Crystal	Case	Method	Zn IAO atomic charge [e]	IAO fragment charge of the C₂H₃N₃ ligand [e]	IAO fragment charge of the C₂H₂N₃ ligand [e]	Average H2O ligand charge (IAO) [e]	Charge of the most positive hydrogen atom in the intrinsic atomic orbital basis [e]
aqueous [Zn(C2H2N3)(C2H3N3)(H2O)4]⁺	octahedral, singlet, ligand bound by 2 ring N, protonated at ring N; ligand, in any protonation state: 1,2,4-triazole	ωB97M-V/SMD//B3LYP-D4 with no outer waters	1.55	0.15	-0.79	0.03	0.429